r²SCAN+rVV10 gives the reaction GaMe3 → GaMe2* + Me* (GaMe3 = trimethylgallium) at a full inhibitor layer of (dimethylamino)trimethylsilane (bound by SiMe3(NMe2) → SiC5H14N* + ½ H2; 2.0 per nm²) on Mo (110), bare (1.54 nm² supercell) (remark: not checked against measurements; the inhibitors move aside, over an unknown barrier; the top may be a constrained point on the way into the layer) a transition-state energy (relative to the separated reactants) of -0.45 eV. optB88-vdW//r²SCAN+rVV10 gives the reaction [C2H5S]* + Mo(CO)6 → [C2H5S]Mo(CO)5* + CO at a full inhibitor layer of ethanethiol (bound by EtSH → C2H5S* + ½ H2; 6.1 per nm²) on W (110), bare (1.48 nm² supercell) (remark: not checked against measurements; from a constrained structure, not a true saddle) a transition-state energy (relative to the separated reactants) of 4.18 eV and an activation barrier (from the adsorbed state) of 4.63 eV.